First-principles data

With PET-OMAD-S (machine-learned potential), we obtain for Mg2V2O7 (C2/m, no. 12) a VRH shear modulus G of 42.63 GPa, an aggregate Young's modulus Y (VRH) of 113.3 GPa, a Poisson's ratio νH in the Hill approximation of 0.329, a polycrystalline P-wave velocity of 7.133 km s⁻¹, a shear sound speed (polycrystalline) of 3.598 km s⁻¹ and a Debye temperature (elastic) of 524.1 K. With PET-OMat-S (machine-learned potential), we obtain for In4BSb5 (R3m, no. 160) a VRH shear modulus G of 17.09 GPa, an aggregate Young's modulus Y (VRH) of 45.13 GPa, a c11 of 61.34 GPa, a c12 of 33.07 GPa, a c13 of 26.25 GPa and a c33 of 85.54 GPa. Calculations on Hf2V3Rh (R-3m, no. 166) with SevenNet-l3i5 (machine-learned potential) yield a VRH shear modulus G of 14.94 GPa, an aggregate Young's modulus Y (VRH) of 43.52 GPa, a c11 of 172.1 GPa, a c12 of 154.7 GPa, a c13 of 164.3 GPa and a c33 of 262.2 GPa. With GGA-PBEsol, we obtain for MgGeAs2 (I-42d, no. 122) a VRH shear modulus G of 24.84 GPa, an aggregate Young's modulus Y (VRH) of 65.09 GPa, a c11 of 85.75 GPa, a c12 of 43.83 GPa and a c13 of 47.70 GPa. With GGA-PBEsol, we obtain for Ag2TlBiCl6 (R3, no. 146) a VRH shear modulus G of 4.28 GPa, an aggregate Young's modulus Y (VRH) of 12.25 GPa, a c11 of 36.57 GPa, a c12 of 28.83 GPa, a c13 of 25.45 GPa and a c33 of 33.90 GPa. With PET-MAD-S 1.6 (machine-learned potential), we obtain for SrGaAlS4 (P4/nbm) a VRH shear modulus G of 23.06 GPa, an aggregate Young's modulus Y (VRH) of 57.67 GPa, a c11 of 61.71 GPa, a c12 of 22.50 GPa, a c13 of 18.62 GPa and a c33 of 113.5 GPa. With MACE-MPA-0 (machine-learned potential), we obtain for BaSrZnAsSb (Pm, no. 6) a VRH shear modulus G of 14.63 GPa, an aggregate Young's modulus Y (VRH) of 37.68 GPa, a maximum zone-centre phonon frequency ω_max of the modelled cell of 240.3 cm⁻¹, a formation energy referenced to the P21/m phases of Ba2ZnAsSb and Sr2ZnAsSb of 4.023 meV/atom, a Poisson's ratio νH in the Hill approximation of 0.287 and a polycrystalline P-wave velocity of 3.198 km s⁻¹. Calculations on Sr6Ir3ZnCd2 (Cm, no. 8) with MACE-MPA-0 (machine-learned potential) yield a VRH shear modulus G of 9.30 GPa, an aggregate Young's modulus Y (VRH) of 24.41 GPa, a maximum zone-centre phonon frequency ω_max of the modelled cell of 210.1 cm⁻¹, a formation energy referenced to the R3m phases of Sr2IrZn and Sr2IrCd of -1.653 meV/atom, a Poisson's ratio νH in the Hill approximation of 0.312 and a polycrystalline P-wave velocity of 2.494 km s⁻¹. Calculations on Ga2Al4P3N3 (P3m1, no. 156) with GGA-PBEsol yield a VRH shear modulus G of 59.56 GPa, an aggregate Young's modulus Y (VRH) of 152.9 GPa, a c11 of 199.0 GPa, a c12 of 71.70 GPa, a c13 of 71.20 GPa and a c33 of 238.6 GPa. Calculations on ZrZn2Ge (P4/mmm, no. 123) with PET-MAD-S 1.6 (machine-learned potential) yield a VRH shear modulus G of 56.16 GPa, an aggregate Young's modulus Y (VRH) of 143.3 GPa, a c11 of 185.6 GPa, a c12 of 94.40 GPa, a c13 of 68.81 GPa and a c33 of 140.3 GPa. Calculations on GaB4As4Sb (I-4, no. 82) with PET-OMAD-S (machine-learned potential) yield a VRH shear modulus G of 80.73 GPa, an aggregate Young's modulus Y (VRH) of 194.8 GPa, a c11 of 204.7 GPa, a c12 of 55.30 GPa, a c13 of 70.61 GPa and a c33 of 194.2 GPa. With PET-OMAD-S (machine-learned potential), we obtain for WVN (P2/m, no. 10) a VRH shear modulus G of 110.1 GPa, an aggregate Young's modulus Y (VRH) of 291.6 GPa, a Poisson's ratio νH in the Hill approximation of 0.324, a polycrystalline P-wave velocity of 5.818 km s⁻¹, a shear sound speed (polycrystalline) of 2.970 km s⁻¹ and a Debye temperature (elastic) of 445.0 K. Calculations on CuGeNO (Pmc2_1, no. 26) with MACE-MPA-0 (machine-learned potential) yield a VRH shear modulus G of 31.72 GPa, an aggregate Young's modulus Y (VRH) of 79.61 GPa, a Poisson's ratio νH in the Hill approximation of 0.255, a polycrystalline P-wave velocity of 4.403 km s⁻¹, a shear sound speed (polycrystalline) of 2.525 km s⁻¹ and a Debye temperature (elastic) of 347.6 K. Calculations on Hg2CdSeTe2 (Cm, no. 8) with GGA-PBEsol yield a VRH shear modulus G of 14.12 GPa, an aggregate Young's modulus Y (VRH) of 38.31 GPa, a Poisson's ratio νH in the Hill approximation of 0.356, a polycrystalline P-wave velocity of 2.955 km s⁻¹, a shear sound speed (polycrystalline) of 1.396 km s⁻¹ and a Debye temperature (elastic) of 146.7 K. With PET-MAD-S 1.6 (machine-learned potential), we obtain for Cu2In2SSe3 (C2) a VRH shear modulus G of 21.86 GPa, an aggregate Young's modulus Y (VRH) of 58.51 GPa, a Poisson's ratio νH in the Hill approximation of 0.339, a polycrystalline P-wave velocity of 4.042 km s⁻¹, a shear sound speed (polycrystalline) of 1.996 km s⁻¹ and a Debye temperature (elastic) of 232.3 K. Calculations on NbAg2Au2 (Cm) with PET-OMat-S (machine-learned potential) yield a VRH shear modulus G of 31.04 GPa, an aggregate Young's modulus Y (VRH) of 86.19 GPa, a maximum zone-centre phonon frequency ω_max of the modelled cell of 169.8 cm⁻¹, a formation energy referenced to the I4/m phases of NbAu4 and NbAg4 of -45.37 meV/atom, a Poisson's ratio νH in the Hill approximation of 0.389 and a polycrystalline P-wave velocity of 3.602 km s⁻¹. With r²SCAN, we obtain for ordered Na0.5Li0.5BeBi (P-3m1, no. 164) (remark: doubtful: the cell is unstable against strain in DFT) a VRH shear modulus G of 16.25 GPa, an aggregate Young's modulus Y (VRH) of 42.12 GPa, a c11 of 104.7 GPa, a c12 of 22.03 GPa, a c13 of 11.29 GPa and a c33 of 42.51 GPa. Calculations on ordered Sn0.6Ge0.1Si0.3 (R3m, no. 160) with r²SCAN yield a VRH shear modulus G of 32.03 GPa, an aggregate Young's modulus Y (VRH) of 80.32 GPa, a c11 of 96.90 GPa, a c12 of 33.98 GPa, a c13 of 27.56 GPa and a c33 of 117.9 GPa. Calculations on ordered Cu2Si0.5Ge0.5Te3 (Cm, no. 8) with SevenNet-0 (machine-learned potential) yield a VRH shear modulus G of 8.48 GPa, an aggregate Young's modulus Y (VRH) of 24.08 GPa, a maximum zone-centre phonon frequency ω_max of the modelled cell of 316.6 cm⁻¹, a formation energy referenced to the Imm2 phases of Cu2GeTe3 and Cu2SiTe3 of -0.348 meV/atom, a Poisson's ratio νH in the Hill approximation of 0.419 and a polycrystalline P-wave velocity of 3.267 km s⁻¹. Calculations on Hf3RhCu2 (P4/mmm, no. 123) with SevenNet-l3i5 (machine-learned potential) yield a VRH shear modulus G of 33.60 GPa, an aggregate Young's modulus Y (VRH) of 93.89 GPa, a c11 of 185.9 GPa, a c12 of 134.0 GPa, a c13 of 137.8 GPa and a c33 of 179.9 GPa. With PET-OMat-S (machine-learned potential), we obtain for ordered In0.6Ga0.4Sb (R3m, no. 160) a VRH shear modulus G of 19.62 GPa, an aggregate Young's modulus Y (VRH) of 50.19 GPa, a c11 of 67.67 GPa, a c12 of 25.66 GPa, a c13 of 19.79 GPa and a c33 of 75.31 GPa. Calculations on Pb4CdTe5 (I4/m, no. 87) with PET-OMat-S (machine-learned potential) yield a VRH shear modulus G of 17.23 GPa, an aggregate Young's modulus Y (VRH) of 45.19 GPa, a c11 of 73.59 GPa, a c12 of 34.98 GPa, a c13 of 14.04 GPa and a c33 of 86.52 GPa. With r²SCAN, we obtain for SnPb4S2Te3 (Cm, no. 8) a VRH shear modulus G of 18.59 GPa, an aggregate Young's modulus Y (VRH) of 46.80 GPa, a Poisson's ratio νH in the Hill approximation of 0.259, a polycrystalline P-wave velocity of 2.784 km s⁻¹ and a shear sound speed (polycrystalline) of 1.588 km s⁻¹. Calculations on ordered In0.25Ga0.75P0.75Sb0.25 (Pm, no. 6) with MACE-MPA-0 (machine-learned potential) yield a VRH shear modulus G of 30.61 GPa, an aggregate Young's modulus Y (VRH) of 78.85 GPa, a Poisson's ratio νH in the Hill approximation of 0.288, an empirical-model Hv of 4.622 GPa, a polycrystalline P-wave velocity of 4.748 km s⁻¹ and a shear sound speed (polycrystalline) of 2.591 km s⁻¹.